cubic HgTe (mercury(II) telluride) [No. 216] | PET-OMat-S+D3(BJ) (machine-learned potential) | largest normal-mode wavenumber at the simulation cell's Brillouin-zone center: 132.3 cm-1
CdHg2SeTe2 [P3m1], neutral Se-on-Te antisite (next to 1 Cd and 3 Hg), 24-atom cell | HSEsol | theoretical HOMO-LUMO energy gap ΔEHL: 0.000 eV
rhombohedral GaSbTe3 [No. 160], isolated sheet, 3L | DFT (LDA) (remark: doubtful) | DOS near EF (about ±0.2 eV): 0.341 states/eV per atom
trigonal Co-Ni compound CoNi2(0001) surface [No. 164], slab thickness = 18.0 Å | DFT (PBEsol) | ⟨dNN⟩: 2.437 Å | separation of the film's two opposite outermost atomic planes: 15.99 Å | shortest nearest-neighbor distance: 2.424 Å
cubic Mn (elemental manganese) [No. 225], (110) slab, slab thickness = 5.0 Å | PET-OMat-S (machine-learned potential) | surface energy: 2.75 J/m^2
monoclinic lanthanum lutetium yttrium oxide La2LuYO6 [No. 6] | DFT (LDA) | volume per atom: 13.9 A^3/atom
orthorhombic Ti-Nb-Mo compound TiNbMo2 [No. 44] | DFT (r2SCAN) | DOS near EF (about ±0.2 eV): 0.818 states/eV per atom | average vF: 4.316 10⁵ m/s
monoclinic Al5As2In3P3Sb3 [No. 6] | PET-OMAD-S (machine-learned potential) | volume per atom: 25.9 A^3/atom